Computed values

Al2CuAg2 (010) surface [Imm2], 7.5 Å film
functional: EAM (force field)
surface energy: 1.13 J/m²

HgCdMg2Te4 (11-20) surface [P3m1], 11.4 Å film
functional: vdW-DF2
remark: doubtful: it includes the strain energy of another functional's geometry
surface energy: 0.30 J/m²

Zr2N2O (100) surface [I4/mmm], 12.0 Å film
functional: DFT-r2SCAN
surface energy: 1.13 J/m²

In6Co4Ca (001) surface [I-42m], 9.5 Å film
functional: DFT-PBEsol
surface energy: 1.41 J/m²

OsSbTe (001) surface [P21/c], 9.2 Å film
functional: optB88-vdW
remark: doubtful: it includes the strain energy of another functional's geometry
surface energy: 1.17 J/m²

PdIr4Nb5 (101) surface [P4/mmm], 8.4 Å film
functional: DFT-HSE06
remark: doubtful: it includes the strain energy of another functional's geometry
surface energy: 2.82 J/m²

Bi2SeO6 [Ccce], (110) surface, 5.3 Å film
functional: r²SCAN+D3(BJ)-ATM
surface energy: 0.36 J/m²

Sc3AsTe (010) surface [P21/m], 3.9 Å film
functional: DFT-PBEsol
surface energy: 1.10 J/m²

AuCaSr2 (010) surface [Pnma], 10.3 Å film
functional: HSE12s
remark: doubtful: it includes the strain energy of another functional's geometry
surface energy: 0.41 J/m²

GeSiO4 [Cmmm], (010) surface, 15.3 Å film
functional: rigid-ion Morse (force field)
surface energy: 1.89 J/m²

Ti3TaW4 [Cmm2], (100) surface, 7.9 Å film
functional: DFT-HSE06
remark: doubtful: it includes the strain energy of another functional's geometry
surface energy: 2.96 J/m²

SrBa3 (001) surface [Cmcm], 13.7 Å film
functional: HSE12s
remark: doubtful: it includes the strain energy of another functional's geometry
surface energy: 0.32 J/m²